At the r2SCAN level, K2Ca2I5Br (P1) shows a calculated E_gap of 4.8 eV. At the r2SCAN level, orthorhombic BaSr3H4P4 (Imm2, no. 44) shows a crystallographic density D_x of 3.153 g/cc, a mean nearest-neighbour (NN) spacing of 1.838 Å, a unit-cell edge length a of 6.289 Å, a lattice parameter b of 12.76 Å, a c-axis length of 6.930 Å and an average distance from the P site to the atoms in its nearest-neighbour shell of 1.427 Å. At the LDA level, CuSc2ZrO (P4/mmm) shows a density of states within about 0.2 eV of the Fermi energy of 0.605 states/eV per atom, a Voigt–Reuss–Hill shear modulus of 79.08 GPa, an E_Hill of 199.2 GPa, an elastic modulus C11 of 263.3 GPa, an elastic modulus C12 of 68.48 GPa and an elastic modulus C13 of 67.14 GPa. At the PBEsol level, LuMgNO (P4/mmm) shows a conduction-band effective mass of 0.17 mₑ.